DFT results

formula & space group & system & measured & functional & remark & electron affinity χ [eV] \\
\hline
Cd3ZnTe4 & Pmc21 & (010) surface, 15.6 Å film & - & hybrid DFT (HSE06) & - & 3.73 \\
Ag$_2$CdSiS$_3$Se & Cm & (010) slab, 3.9 Å thick & - & DFT (PBEsol) & - & 3.61 \\
ordered GeSe$_{0.5}$Te$_{0.5}$ & - & 2D sheet & - & DFT (PBEsol) & doubtful & 3.63 \\
francium lutetium sulfide FrLuS$_2$ & R$\bar{3}$m & (11$\bar{2}$0) slab, 7.9 Å thick & - & DFT (PBEsol) & - & 1.96 \\
HgZn2SSe2 & I-4m2 & (100) surface, 8.0 Å film & - & DFT (PBEsol) & - & 4.32 \\
Rh2S3 & Pbcn & (010) surface, 6.0 Å film & - & hybrid DFT (HSE06) & - & 5.39 \\
CdZn3Se2Te2 & R3m & (11-20) surface, 4.2 Å film & - & vdW-DF3-opt1 & - & 3.62 \\
InAt$_3$ & C2/m & 2D sheet, 1 ML & - & rVV10 & - & 4.80 \\
zinc selenide & P4$_2$/mnm & (101) slab, 10.4 Å thick & ZnSe (F-43m): electron affinity = 4.09 eV (approximate value) & DFT (LDA) & - & 3.83 \\
cobaltite (cobalt sulfarsenide) & - & (010) slab, 5.5 Å thick & - & r²SCAN+rVV10 & - & 4.72 \\
WSTe & - & sheet & - & DFT (r2SCAN) & - & 3.82 \\
tysonite-type bismuth trifluoride & - & (0001) slab, 3.6 Å thick & - & DFT (PBEsol) & - & 4.68 \\
Si$_2$Se & Cmcm & 2D sheet, 2-layer slab & - & rVV10 & - & 4.68 \\
rubidium manganese vanadium bromide RbMnVBr$_6$ & P312 & (11$\bar{2}$0) slab, 13.3 Å thick & - & DFT (r2SCAN) & - & 5.70 \\
lanthanum lutetium oxide & R$\bar{3}$ & (10$\bar{1}$1) slab, 9.6 Å thick & - & hybrid DFT (HSE06) & - & 0.96 \\
zirconium tin sulfide ZrSnS$_4$ & C2/m & 2D sheet, 1 ML & - & TASK & - & 5.00 \\
Sr$_2$ZnPAs & P2$_1$/m & (100) slab, 21.1 Å thick & - & hybrid DFT (HSE06) & - & 2.26 \\
ZrSe$_2$I$_2$ & - & As substitutional on Se (site 1 of 2) in a sheet, 1 in every 12 substituted & - & hybrid DFT (HSE06) & - & 4.76 \\
Zn$_2$NBr & Pna2$_1$ & (100) slab, 6.2 Å thick & - & DFT (PBEsol) & - & 3.60 \\
cadmium mercury zinc sulfide CdHg$_2$Zn$_2$S$_5$ & R3m & (11$\bar{2}$0) slab, 4.0 Å thick & - & HSEsol+SOC & - & 3.63 \\
stannite copper cadmium germanium sulfide & - & (100) slab, 10.9 Å thick & - & SG4 & - & 4.88 \\
Rb3LaCl6 & C2/m & (010) surface, 8.0 Å film & - & DFT (PBEsol) & - & 1.88 \\
Eu$_2$O$_2$S & P$\bar{3}$m1 & (10$\bar{1}$1) slab, 11.9 Å thick & - & hybrid DFT (HSE06) & doubtful & 1.65 \\
Mo3S2Se3Te & Cm & sheet, 1 layer & - & rVV10 & doubtful & 3.75 \\
Pb2HgO2Cl2 & C2/m & sheet, 1 layer & - & TPSS & - & 3.00 \\
LiLa2SbO6 & P21/c & (010) surface, 8.6 Å film & - & optPBE-vdW & - & 3.34 \\
h-boron nitride & P6$_3$/mmc & 2D sheet, 5-layer slab & BN (cubic, F-43m): electron affinity = -0.3 eV & DFT (r2SCAN) & - & 1.25 \\
LiCaGaN2 & P21/c & (010) surface, 13.8 Å film & - & hybrid DFT (HSE06) & - & 1.66 \\
InBiS2 & C2/m & (010) surface, 3.7 Å film & - & r²SCAN+SOC & - & 4.58 \\
ordered Hf$_{0.25}$Zr$_{0.75}$S$_2$ & R$\bar{3}$m & 2D sheet, 2-layer slab & - & HSE06+D3 & - & 5.18 \\
tin selenide Sn$_3$Se$_4$ & C2/m & (110) slab, 7.6 Å thick & - & DFT (PBEsol) & - & 4.71 \\
ordered CdS$_{0.2}$Se$_{0.8}$ & Immm & (100) slab, 3.9 Å thick & - & DFT (PBEsol) & - & 4.07 \\